First-principles data

[r²SCAN] Pd₂AuO₄ (I4₁/a): atomic volume = 12.1 Å^3/atom